Calculated properties

At the r2SCAN+rVV10 level, RuO4 adsorbed on dimerized Si(100)-(2×1) slab bearing one NH2 per dimer along one side of the row and one H per dimer along the other (cell footprint 1.18 nm²) (remark: a lower, reacted state exists; an electron probably moves on adsorption) shows a shortest distance from the molecule's O to the surface's H of 2.18 Å.
According to r2SCAN+rVV10, H2O adsorbed on a full inhibitor layer of trimethoxy(phenyl)silane (bound by SiPh(OMe)3 + H* → SiC8H11O2* + CH4O; 2.1 per nm²) on amorphous SiO2 surface with an OH density of 4.1 nm⁻² (cell footprint 1.45 nm²) (remark: one patch of a glass that a learned potential made; the slab has a lower form) has a shortest distance from the molecule's O to the surface's H of 1.76 Å, a shortest distance from the molecule's H to the surface's O of 1.76 Å and a Q_Bader(adsorbate) of 0.00 e.
According to r2SCAN+rVV10, tricarbonyl(trimethylenemethane)ruthenium adsorbed on a full inhibitor layer of aniline (bound by aniline + OH* → C6H6N* + H2O; 3.3 per nm²) on hydroxylated hexagonal La2O3(0001), with 10.0 OH per nm² (1.20 nm² cell) (remark: the slab has a lower form; the surface has many forms, and lower ones may exist) has a shortest distance from the molecule's O to the surface's H of 2.18 Å, a z-position of the precursor Ru relative to the top heavy atom of the undisturbed layer of 1.4 Å and a Q_Bader(adsorbate) of -0.03 e.
According to r2SCAN+rVV10, RuO4 adsorbed on Si-OH/Ge-H-terminated Si0.5Ge0.5(100), every dimer having OH on its Si and H on its Ge, on alternate sides of the row (cell footprint 1.22 nm²) (remark: a lower, reacted state exists; an electron probably moves on adsorption; one random arrangement of the alloy) has a shortest distance from the molecule's O to the surface's H of 1.79 Å.
According to r2SCAN+rVV10, tricarbonyl(1,3-cyclohexadiene)ruthenium adsorbed on amorphous WO3 with an OH density of 4.1 nm⁻², as a model of native W oxide (cell footprint 1.46 nm²) (remark: one patch of a glass that a learned potential made) has a shortest distance from the molecule's O to the surface's H of 1.93 Å and a Q_Bader(adsorbate) of 0.03 e.